Task: estimate the r²SCAN+rVV10 result for the reaction BCl3 → BCl2* + Cl* on pristine Si(100) with tilted dimers in a p(2×2) arrangement (1.18 nm² of surface per supercell).
Answer: final-state (FS) bond length of the new B–Si bond 2.01 angstrom and final-state (FS) bond length of the new Cl–Si bond 2.08 angstrom